Co5Cr (P4/mmm, No. 123) | rev-vdW-DF2+SOC (remark: doubtful: it includes the strain energy of another functional's geometry) | energy relative to the Cmmm structure: 12.66 meV/atom